Simulation summary

When Zn4RhNi in I4/mmm is calculated with AM05, the density of electronic states g(E) within roughly 0.2 eV on either side of the Fermi level is 0.361 states/eV per atom.
When CuRhScSi2 in I-4m2, tetragonal is calculated with HSE12, the density of electronic states g(E) within roughly 0.2 eV on either side of the Fermi level is 0.455 states/eV per atom.
We ran HSE12s on palladium monogermanide (PdGe) in P213, cubic (at 10 GPa) and found that its density of electronic states g(E) within roughly 0.2 eV on either side of the Fermi level is 0.236 states/eV per atom.
We ran r²SCAN on CdN2W in P63mc, hexagonal and found that its density of electronic states g(E) within roughly 0.2 eV on either side of the Fermi level is 0.149 states/eV per atom.
We ran vdW-DF3-opt2 on NbSe4Ti in P2/m, monoclinic (ε_biax = +2% in the (001) plane) and found that its density of electronic states g(E) within roughly 0.2 eV on either side of the Fermi level is 0.545 states/eV per atom, its strain-induced change in total energy is 7.509 meV atom⁻¹ and its direction-averaged in-plane stress σip (positive for tension) is 2.711 GPa.
We ran HISS on Ga2PdRu in Fm-3m, cubic and found that its density of electronic states g(E) within roughly 0.2 eV on either side of the Fermi level is 0.300 states/eV per atom, its Fermi velocity averaged over the Fermi surface is 6.094 10⁵ m/s, its isotropic shear modulus μ (Hill approximation) is 71.94 GPa, its Young's modulus E in the Hill approximation is 193.4 GPa, its C11 is 281.2 GPa and its C12 is 169.5 GPa.
When 1T-manganese diselenide is calculated with rVV10, the density of electronic states g(E) within roughly 0.2 eV on either side of the Fermi level is 0.534 states/eV per atom, the Fermi velocity averaged over the Fermi surface is 2.653 10⁵ m/s, the spin polarization near EF is -21.55 % and the maximum atom-resolved spin moment is 2.963 μ_B. As measured, MnSe2 (pyrite, Pa-3) has an ordered moment of 5 μB (for Mn).
We ran r2SCAN+rVV10 on La2Ir2Ni in Immm (+1.5% biaxial strain in the (001) plane) and found that its density of electronic states g(E) within roughly 0.2 eV on either side of the Fermi level is 0.458 states/eV per atom, its strain-induced change in total energy is 6.432 meV atom⁻¹ and its direction-averaged in-plane stress σip (positive for tension) is 3.247 GPa.
We ran PBEsol+U on F6FeSr in R-3, rhombohedral (remark: doubtful: the average over energy may be far from the value at the Fermi level itself, and can even change the other way) and found that its density of electronic states g(E) within roughly 0.2 eV on either side of the Fermi level is 0.638 states/eV per atom.
When Co2MnPb in Fm-3m, cubic is calculated with r²SCAN, the density of electronic states g(E) within roughly 0.2 eV on either side of the Fermi level is 0.655 states/eV per atom, the Fermi velocity averaged over the Fermi surface is 3.928 10⁵ m/s, the spin polarization near EF is -25.79 % and the maximum atom-resolved spin moment is 3.614 μ_B.
We ran DFT-LDA on CHfOZr in P4/mmm, tetragonal (using the HfZrCN cell parameters) and found that its density of electronic states g(E) within roughly 0.2 eV on either side of the Fermi level is 0.343 states/eV per atom and its Fermi velocity averaged over the Fermi surface is 7.769 10⁵ m/s.
When CNb2Sb MAX phase is calculated with mBEEF, the density of electronic states g(E) within roughly 0.2 eV on either side of the Fermi level is 0.551 states/eV per atom.